Computed values

Within optB88-vdW, titanium at the aluminum position (Ti_{Al}) in In4AlSb5 [I-4] (1 in every 4 substituted) (remark: doubtful: it includes the strain energy of another functional's geometry) is found to have an energy of substitution of 0.94 eV. Within DFT (PBEsol), Pb substituting for Si in beta-Y2Si2O7 [C2/m] (1 in 6) is found to have an energy of substitution of 7.81 eV. Within DFT (PBEsol), zirconium at the lanthanum position (Zr_{La}) (9-fold site) in La8As5P [I-4] (1 in every 16 substituted) (remark: doubtful) is found to have an energy of substitution of 1.00 eV. Al substituting for Zn in CdZnO2 [I-42d] (1 in 8) was studied in MACE-MPA-0 (machine-learned potential), where its energy of substitution equals -3.85 eV. Hydrogen at the oxygen position (H_{O}) (site 3 of 4) in mullite-type Bi2Al4O9 (1 in every 18 substituted) was studied in DFT (PBEsol), where its energy of substitution equals 5.56 eV. Within TPSS, cadmium at the calcium position (Cd_{Ca}) in CaScS2 [R-3m] (1 in every 7 substituted) (remark: doubtful: it includes the strain energy of another functional's geometry) is found to have an energy of substitution of 3.68 eV. Within r²SCAN+rVV10, niobium at the titanium position (Nb_{Ti}) in Ti2ZnN MAX phase (1 in every 16 substituted) is found to have an energy of substitution of 0.93 eV. Palladium at the platinum position (Pd_{Pt}) (site 1 of 4) in Pt2Cu [P3m1] (1 in every 24 substituted) was studied in hybrid DFT (HSE06), where its energy of substitution equals 0.06 eV. Se substituting for O (3-fold site) in NaRuBi2O6 [R3] (1 in 18) was studied in DFT (PBEsol), where its energy of substitution equals 2.80 eV. Within vdW-DF2, zirconium at the titanium position (Zr_{Ti}) (14-fold site) in Ti2Sn [P63/mmc] (1 in every 24 substituted) (remark: doubtful: it includes the strain energy of another functional's geometry) is found to have an energy of substitution of -0.22 eV. Within hybrid DFT (HSE06), zinc at the cobalt position (Zn_{Co}) in A15 V3Co (1 in every 8 substituted) is found to have an energy of substitution of 0.83 eV. Within vdW-DF-cx, fluorine at the carbon position (F_{C}) in HfZrCS [P-6m2] (1 in every 8 substituted) (remark: doubtful: it includes the strain energy of another functional's geometry) is found to have an energy of substitution of 0.35 eV. Tin at the aluminum position (Sn_{Al}) in Ga4AlAs4Sb [R3m] (1 in every 4 substituted) was studied in r²SCAN+D3(BJ)-ATM (remark: doubtful: it includes the strain energy of another functional's geometry), where its energy of substitution equals 1.71 eV. Ge substituting for Si in CaAlSi [I41md] (1 in 10) was studied in SevenNet-0 (machine-learned potential), where its energy of substitution equals -0.22 eV. Bi substituting for Sn in Cu2CdSnS3Se [Cm] (1 in 4) was studied in r²SCAN+D3(BJ), where its energy of substitution equals 1.29 eV. Within DFT (PBEsol), magnesium at the zinc position (Mg_{Zn}) in Y4CuZn2Ga [R-3m] (1 in every 8 substituted) is found to have an energy of substitution of 0.62 eV. Thallium at the gallium position (Tl_{Ga}) in SrIn6Ga2 [P4/mmm] (1 in every 8 substituted) was studied in hybrid DFT (HSE06), where its energy of substitution equals 0.40 eV. Within PET-OMat-S+D3(BJ) (machine-learned potential), Nb substituting for Zr in HfZrZn2 [P4/mmm] (1 in 8) is found to have an energy of substitution of 0.74 eV. Bismuth at the molybdenum position (Bi_{Mo}) in Cr3Si-type Mo3Al (1 in every 24 substituted) was studied in hybrid DFT (HSE06), where its energy of substitution equals 4.10 eV. Within hybrid DFT (HSE06), Zn substituting for Cu in LaCuZr2N4 [P21/m] (1 in 4) (remark: doubtful: it includes the strain energy of another functional's geometry) is found to have an energy of substitution of -0.21 eV. Niobium at the titanium position (Nb_{Ti}) in TiMoSi [P31m] (1 in every 9 substituted) was studied in TM (remark: doubtful: it includes the strain energy of another functional's geometry), where its energy of substitution equals 0.06 eV. Within PET-OMAD-S (machine-learned potential), hafnium at the scandium position (Hf_{Sc}) in ScPdNiGa [F-43m] (1 in every 8 substituted) is found to have an energy of substitution of 0.31 eV. B substituting for C (site 2 of 5) in TiSi3TaC5 [P3m1] (1 in 20) was studied in DFT (r2SCAN), where its energy of substitution equals 1.48 eV. Within DFT-LDA, bismuth at the silicon position (Bi_{Si}) (site 4 of 6) in Si8CGe7 [Pmm2] (1 in every 16 substituted) (remark: doubtful: it includes the strain energy of another functional's geometry) is found to have an energy of substitution of 1.52 eV.